First-principles data

According to DFT-r2SCAN, orthorhombic dicalcium stannate in Pbam, orthorhombic has a formation enthalpy of -2.74 eV/atom.